Computed values

At the EAM (force field) level, TaW2Ti2 (I4/mmm) shows a c<sub>44</sub> of 109.5 GPa, a Poisson's ratio (Voigt–Reuss–Hill average) of 0.302, a longitudinal sound speed in the polycrystalline material of 4.783 km/s, a polycrystalline transverse sound velocity of 2.547 km/s and a Θ<sub>D</sub> (elastic) of 329.7 K. At the MACE-MPA-0 (machine-learned potential) level, Zn<sub>2</sub>Au<sub>4</sub>HfMg (P4/mmm, No. 123) shows a c<sub>44</sub> of 44.71 GPa, a Poisson's ratio (Voigt–Reuss–Hill average) of 0.390, a longitudinal sound speed in the polycrystalline material of 3.251 km/s, a polycrystalline transverse sound velocity of 1.382 km/s and a Θ<sub>D</sub> (elastic) of 179.1 K. According to DFT (PBEsol), AlTaW<sub>2</sub> (P4<sub>2</sub>/mmc, No. 131) has a c<sub>44</sub> of 106.8 GPa, a Poisson's ratio (Voigt–Reuss–Hill average) of 0.268, a longitudinal sound speed in the polycrystalline material of 5.254 km/s, a polycrystalline transverse sound velocity of 2.957 km/s and a Θ<sub>D</sub> (elastic) of 390.8 K. At the PET-OMat-S (machine-learned potential) level, ordered Ti<sub>2.5</sub>Hf<sub>0.5</sub>Sb (P-4m2, No. 115) shows a c<sub>44</sub> of 12.11 GPa, a Poisson's ratio (Voigt–Reuss–Hill average) of 0.385, a longitudinal sound speed in the polycrystalline material of 4.362 km/s, a polycrystalline transverse sound velocity of 1.888 km/s and a Θ<sub>D</sub> (elastic) of 240.3 K. According to PET-OMat-S (machine-learned potential), Ba<sub>2</sub>PI (P-3m1, No. 164) has a c<sub>44</sub> of 9.04 GPa, a Poisson's ratio (Voigt–Reuss–Hill average) of 0.282, a longitudinal sound speed in the polycrystalline material of 2.964 km/s, a polycrystalline transverse sound velocity of 1.632 km/s and a Θ<sub>D</sub> (elastic) of 156.8 K. At the DFT (PBEsol) level, SnMg<sub>3</sub>Se<sub>4</sub> (I-42m, No. 121) shows a c<sub>44</sub> of -4.78 GPa. At the hybrid DFT (HSE06) level, AgAuCaSr (F-43m, No. 216) shows a c<sub>44</sub> of 13.60 GPa, a Poisson's ratio (Voigt–Reuss–Hill average) of 0.322, a longitudinal sound speed in the polycrystalline material of 2.902 km/s, a polycrystalline transverse sound velocity of 1.488 km/s and a Θ<sub>D</sub> (elastic) of 164.6 K. At the PET-OMat-S (machine-learned potential) level, Pt<sub>2</sub>TiCaGe (I-4m2, No. 119) shows a c<sub>44</sub> of 31.65 GPa, a Poisson's ratio (Voigt–Reuss–Hill average) of 0.390, a longitudinal sound speed in the polycrystalline material of 3.892 km/s, a polycrystalline transverse sound velocity of 1.654 km/s and a Θ<sub>D</sub> (elastic) of 207.0 K.